First-principles data

Formula, Space group, Case, Functional, Remark, Result
triclinic PbFe2P4O14, P-1, "nitrogen dopant on an oxygen site (N_{O}) (site 1 of 7), 1 in 28", PBEsol, not the ground state, length of lattice vector a 4.826 angstrom; unit-cell parameter b 7.139 angstrom; lattice constant c 7.855 angstrom; mean shortest interatomic distance from the doping site 1.607 angstrom; ΔV/V (per-atom volumes) -0.973 %
tetragonal Hf3Si2, P4/mbm, "nickel dopant on a hafnium site (Ni_{Hf}) (4-fold site), 1 in 18", r2SCAN, -, "length of lattice vector a 6.930 angstrom; lattice constant c 3.671 angstrom; ⟨dNN⟩ (dopant site, 4-fold coordination) 2.721 angstrom; ΔV/V (per-atom volumes) -1.712 %"